At the GGA-PBEsol level, wurtzite CdO in No. 186 (uniaxial strain ∥ [11̄00]: +2%) shows a lowest Γ-point phonon frequency excluding acoustic modes (imaginary reported as negative) of 55.76 cm-1.